Simulation summary

| Crystal | Space group | Case | Method | Remark | Result |
|---|---|---|---|---|---|
| HfZrO4 | Pc | Al on Hf's site next to C on O's site, polar orthorhombic phase, Hf and Zr in alternate (001) planes, charge 0, spin 1/2, on the O site with 2 Hf and 1 Zr at a mean 2.11 Å, about C1 symmetry, nucleus: Hf with 7 O at 2.09 to 2.28 Å, 3.11 Å from the atom with the most spin | HSE06 | - | Voronoi atomic spin population ρ 0.007 electrons; l = 0 projected spin population in the atom's PAW sphere 0.001 electrons; p-orbital spin population in the atom's PAW sphere 0.001 electrons; d contribution to the site's PAW-sphere spin magnetisation 0.007 electrons |
| monoclinic HfO₂ | P2₁/c | Y–Zr defect pair (Y_Hf–Zr_Hf), charge +1, spin 1, about C1 symmetry, nucleus: Y with 7 O at 2.16 to 2.37 Å, part of the defect, 2.37 Å from the atom with the most spin | PBEsol on HSE06 geometries | - | Voronoi atomic spin population ρ -0.004 electrons |
| bixbyite Y₂O₃ | - | Al–Al defect pair (Al_Y–Al_Y), charge -1, spin 1/2, on the Y site with 6 O at a mean 2.28 Å and the Y site with 6 O at a mean 2.28 Å, about C1 symmetry, nucleus: Y with 6 O at 2.27 to 2.35 Å, 3.8 Å from the atom with the most spin | r2SCAN on HSE06 geometries | - | Voronoi atomic spin population ρ 0.093 electrons |
| HfSiO4 | I41/amd | F on O's site next to Y on Hf's site, charge +1, spin 1/2, about Cs symmetry, nucleus: Hf with 8 O at 2.04 to 2.27 Å, 2.27 Å from the atom with the most spin | PBEsol on HSE06 geometries | - | Voronoi atomic spin population ρ -0.005 electrons |
| c-Si | - | Au–Ge defect pair (Au_Si–Ge_Si), charge +1, spin 1, about Cs symmetry, nucleus: Si with 4 Si at 2.35 to 2.36 Å, 5.95 Å from the atom with the most spin, mean of 2 alike | HSE06 | the ground state is unsure | Voronoi atomic spin population ρ 0.034 electrons; l = 0 projected spin population in the atom's PAW sphere 0.002 electrons; p-orbital spin population in the atom's PAW sphere 0.014 electrons; d contribution to the site's PAW-sphere spin magnetisation 0.001 electrons |
| monoclinic ZrO₂ | - | Ta replacing Zr (Ta_Zr), charge 0, spin 1/2, about C1 symmetry, nucleus: Ta with 7 O at 2.01 to 2.23 Å, part of the defect and with the most spin | PBEsol on HSE06 geometries | - | Voronoi atomic spin population ρ 0.477 electrons |
| 4H-SiC | P6₃mc | B replacing Si adjacent to vanadium replacing Si, 4H polytype, charge -1, spin 1/2, on the hexagonal site of Si and the quasi-cubic site of Si, about C1 symmetry, nucleus: V with 4 C at 1.95 to 2.02 Å, part of the defect and with the most spin | HSE06 | - | Voronoi atomic spin population ρ 1.024 electrons; l = 0 projected spin population in the atom's PAW sphere 0.009 electrons; d contribution to the site's PAW-sphere spin magnetisation 0.996 electrons |
| rutile SnO₂ | - | Zn replacing Sn (Zn_Sn), charge +1, spin 3/2, about Cs symmetry, nucleus: Sn with 6 O at 2.00 to 2.16 Å, 2.16 Å from the atom with the most spin, mean of 2 alike | PBEsol on HSE06 geometries | a lower, rearranged state exists; not a gapped ground state in this method | Voronoi atomic spin population ρ -0.007 electrons |
| diamond-cubic Ge | Fd3̄m | Hg at a substitutional site (Hg_Ge), at the measured lattice, charge -1, spin 1/2, about Cs symmetry, nucleus: Ge with 3 Ge at 2.42 to 2.43 Å and 1 Hg at 2.50 Å, 4.13 Å from the atom with the most spin | HSE06 | probably depends on the cell's size; sensitive to the k-mesh | Voronoi atomic spin population ρ 0.004 electrons; l = 0 projected spin population in the atom's PAW sphere -0.001 electrons; d contribution to the site's PAW-sphere spin magnetisation 0.002 electrons |
| wurtzite AlN | P63mc | C on N's site next to Ca on Al's site, charge -1, spin 1/2, about C3v symmetry, nucleus: C with 3 Al at 1.92 Å and 1 Ca at 2.25 Å, part of the defect and with the most spin | r2SCAN on HSE06 geometries | - | Voronoi atomic spin population ρ 0.708 electrons |
| zinc-blende GaAs | F-43m | C on As's site next to Ga on As's site, charge 0, spin 1/2, about Cs symmetry, nucleus: Ga with 4 As at 2.45 to 2.48 Å, 6.04 Å from the atom with the most spin, mean of 2 alike | DD-PBE0 on HSE06 geometries | probably depends on the cell's size | Voronoi atomic spin population ρ 0.013 electrons |
| zinc-blende GaP | F-43m | Si on Ga's site next to a vacancy of P, charge -1, spin 1/2, about C1 symmetry, nucleus: Si with 3 P at 2.32 to 2.36 Å, part of the defect, 3.49 Å from the atom with the most spin | HSE06 | a lower, rearranged state exists | Voronoi atomic spin population ρ 0.047 electrons; l = 0 projected spin population in the atom's PAW sphere 0.011 electrons; p-orbital spin population in the atom's PAW sphere 0.006 electrons; d contribution to the site's PAW-sphere spin magnetisation 0.001 electrons |